Simulation summary

rhombohedral ScNbMn4 (R3m) by r2SCAN+rVV10 => volumetric mass density 6.47 g/cm3, E_hull (compound itself excluded from the hull) 58 meV atom⁻¹, cohesive energy (E_coh) 4.18 eV atom⁻¹, density of states at the Fermi level 0.72 per eV per atom
monoclinic PAt3O4 (P2/c) by r2SCAN+rVV10 => volumetric mass density 6.26 g/cm3, E_hull (compound itself excluded from the hull) -76 meV atom⁻¹
tetragonal LiFeAsO4 (I-4) by r2SCAN+U => volumetric mass density 3.62 g/cm3
monoclinic Zn2Co2FeO5 (C2) by r2SCAN+U => volumetric mass density 5.34 g/cm3
trigonal ScFeAsTe (P3m1) by r²SCAN => volumetric mass density 5.44 g/cm3, E_hull (compound itself excluded from the hull) 155 meV atom⁻¹, cohesive energy (E_coh) 4.21 eV atom⁻¹, density of states at the Fermi level 0.16 per eV per atom
orthorhombic Y4Co18NiOs (Imm2) by r²SCAN => volumetric mass density 8.21 g/cm3, E_hull (compound itself excluded from the hull) 50 meV atom⁻¹, cohesive energy (E_coh) 4.83 eV atom⁻¹, density of states at the Fermi level 0.77 per eV per atom
triclinic TaVO4F2 (P1) by r²SCAN => volumetric mass density 4.52 g/cm3, E_hull (compound itself excluded from the hull) 13 meV atom⁻¹, cohesive energy (E_coh) 6.18 eV atom⁻¹
orthorhombic CsMn2SbBr2 (P222) by r2SCAN+rVV10 => volumetric mass density 4.72 g/cm3, E_hull (compound itself excluded from the hull) 88 meV atom⁻¹, cohesive energy (E_coh) 3.26 eV atom⁻¹, density of states at the Fermi level 0.01 per eV per atom
orthorhombic Sr2SeO5 (Pnma), spin polarization neglected by r²SCAN => volumetric mass density 5.42 g/cm3, cohesive energy (E_coh) 4.60 eV atom⁻¹
triclinic Sr3LaMo3O12 (P-1) by r2SCAN+U => volumetric mass density 5.92 g/cm3, E_hull (compound itself excluded from the hull) 29 meV atom⁻¹
LiCu3Ga4S8 (P-4) by r²SCAN => volumetric mass density 4.04 g/cm3, E_hull (compound itself excluded from the hull) 3 meV atom⁻¹, cohesive energy (E_coh) 3.85 eV atom⁻¹
Mn2Fe (I4/mmm) by r²SCAN => volumetric mass density 7.06 g/cm3, cohesive energy (E_coh) 3.66 eV atom⁻¹, density of states at the Fermi level 0.718 per eV per atom
orthorhombic BiHfCl7 (Pmc21) by rev-vdW-DF2 => volumetric mass density 4.05 g/cm3, E_hull (compound itself excluded from the hull) 85 meV atom⁻¹
orthorhombic GdFe5Al4 (Pmmm) by r²SCAN => volumetric mass density 6.26 g/cm3, E_hull (compound itself excluded from the hull) 246 meV atom⁻¹, cohesive energy (E_coh) 4.24 eV atom⁻¹, density of states at the Fermi level 0.63 per eV per atom
Co3ZnGa3 (Ia-3d) by r²SCAN => volumetric mass density 8.35 g/cm3, E_hull (compound itself excluded from the hull) 49 meV atom⁻¹, cohesive energy (E_coh) 3.57 eV atom⁻¹, density of states at the Fermi level 0.59 per eV per atom
orthorhombic BaCaSn2Sb4 (Cmme) by r²SCAN => volumetric mass density 5.87 g/cm3, E_hull (compound itself excluded from the hull) 57 meV atom⁻¹, cohesive energy (E_coh) 3.17 eV atom⁻¹, density of states at the Fermi level 0.14 per eV per atom
GaNbMoO7 (P21/c) by r2SCAN+rVV10 => volumetric mass density 5.52 g/cm3, E_hull (compound itself excluded from the hull) 62 meV atom⁻¹, cohesive energy (E_coh) 5.93 eV atom⁻¹
orthorhombic Nb3C (Pnma) by r²SCAN => volumetric mass density 8.28 g/cm3, E_hull (compound itself excluded from the hull) 258 meV atom⁻¹, cohesive energy (E_coh) 6.91 eV atom⁻¹, density of states at the Fermi level 0.61 per eV per atom
tetragonal Pd2VF7 (P42/mnm) by r2SCAN+U => volumetric mass density 4.71 g/cm3, E_hull (compound itself excluded from the hull) 112 meV atom⁻¹
orthorhombic Hf6CrMn3Ga2N2 (Ima2) by r²SCAN => volumetric mass density 11.07 g/cm3, E_hull (compound itself excluded from the hull) 26 meV atom⁻¹, cohesive energy (E_coh) 5.54 eV atom⁻¹, density of states at the Fermi level 0.46 per eV per atom
La2FeRhTe6 (Pmn21) by r2SCAN+rVV10 => volumetric mass density 7.36 g/cm3, E_hull (compound itself excluded from the hull) 89 meV atom⁻¹, cohesive energy (E_coh) 4.46 eV atom⁻¹, density of states at the Fermi level 0.32 per eV per atom
rhombohedral Ir2S3 (R-3c) by r2SCAN+rVV10 => volumetric mass density 9.83 g/cm3, cohesive energy (E_coh) 5.39 eV atom⁻¹ [measured: Ir2S3 (Pbcn): density = 10.2 g/cm³, cohesive energy = 5.06 eV per atom]
trigonal MgAg4Bi2 (P3) by r2SCAN+rVV10 => volumetric mass density 8.38 g/cm3, E_hull (compound itself excluded from the hull) 172 meV atom⁻¹, cohesive energy (E_coh) 2.70 eV atom⁻¹, density of states at the Fermi level 0.22 per eV per atom
SrGeO2 (Pnma) by r²SCAN => volumetric mass density 4.49 g/cm3, E_hull (compound itself excluded from the hull) 120 meV atom⁻¹, cohesive energy (E_coh) 5.12 eV atom⁻¹
monoclinic InMoO3 (P21/c) by r²SCAN => volumetric mass density 6.25 g/cm3, E_hull (compound itself excluded from the hull) 77 meV atom⁻¹, cohesive energy (E_coh) 5.12 eV atom⁻¹, density of states at the Fermi level 0.11 per eV per atom
InGe (F-43m) by r²SCAN => volumetric mass density 5.35 g/cm3, E_hull (compound itself excluded from the hull) 253 meV atom⁻¹, cohesive energy (E_coh) 2.89 eV atom⁻¹, density of states at the Fermi level 0.66 per eV per atom
SrMo5O8 (P21/c) by r²SCAN => volumetric mass density 7.08 g/cm3, E_hull (compound itself excluded from the hull) -56 meV atom⁻¹, cohesive energy (E_coh) 5.93 eV atom⁻¹
Cu6In (Fm-3m) by r²SCAN => volumetric mass density 8.27 g/cm3, E_hull (compound itself excluded from the hull) 208 meV atom⁻¹, cohesive energy (E_coh) 3.49 eV atom⁻¹, density of states at the Fermi level 0.23 per eV per atom
monoclinic In2WO6 (C2/c), spin polarization neglected by r²SCAN => volumetric mass density 7.59 g/cm3, cohesive energy (E_coh) 5.35 eV atom⁻¹
trigonal Ga2IrO6 (P312) by r²SCAN => volumetric mass density 7.78 g/cm3, cohesive energy (E_coh) 4.67 eV atom⁻¹
tetragonal BaNi2Fe2N4 (P4/nbm) by r²SCAN => volumetric mass density 5.38 g/cm3, E_hull (compound itself excluded from the hull) 198 meV atom⁻¹, cohesive energy (E_coh) 4.58 eV atom⁻¹, density of states at the Fermi level 0.26 per eV per atom
rhombohedral CoZn (R-3m) by r²SCAN => volumetric mass density 8.54 g/cm3, E_hull (compound itself excluded from the hull) 105 meV atom⁻¹, cohesive energy (E_coh) 3.05 eV atom⁻¹, density of states at the Fermi level 0.71 per eV per atom